Calculated properties

compound & symmetry & method & formation energy per atom [eV atom⁻¹] \\
\hline
ScAuAg & I4mm & PET-MAD-S 1.6 (machine-learned potential) & -0.60 \\